DFT results

compound & space group & system & theory & remark & result \\
\hline
Al3Sc & Pm-3m & L12 structure, in compression along [110], other stresses relaxed & RPBE & past the first instability in r2SCAN & compressive true stress σ_true at 18% compressive strain 69.1 GPa; compressive true stress σ_true at 20% compressive strain 83.4 GPa; compressive true stress σ_true at 22% compressive strain 99.3 GPa; compressive true stress σ_true at 24% compressive strain 118.5 GPa; compressive true stress σ_true at 26% compressive strain 140.8 GPa; compressive true stress σ_true at 28% compressive strain 164.1 GPa \\
RuSi & No. 221 & under uniaxial compression along [100], all other stress components relaxed & PBEsol & past the first instability in r2SCAN & compressive true stress σ_true at 12% compressive strain 80.8 GPa; compressive true stress σ_true at 14% compressive strain 93.4 GPa; compressive true stress σ_true at 16% compressive strain 96.8 GPa; compressive true stress σ_true at 17% compressive strain 96.6 GPa; compressive true stress σ_true at 17.5% compressive strain 95.7 GPa; compressive true stress σ_true at 18% compressive strain 92.6 GPa \\
NbAl3 & I4/mmm & D022 structure, in compression along [001], other stresses relaxed & r2SCAN & - & compressive true stress σ_true at 12% compressive strain 33.9 GPa; compressive true stress σ_true at 14% compressive strain 35.8 GPa; compressive true stress σ_true at 16% compressive strain 34.9 GPa \\